DFT results

Cl₂ at the CH₃-terminated Si(111) surface, one CH₃ per topmost Si, coverage 0.87 per nm², intact by r2SCAN+rVV10 (remark: not checked against measurements; the gap nearly closes, so it's sensitive to the cell and method) => adsorption energy (negative if bound) -0.20 eV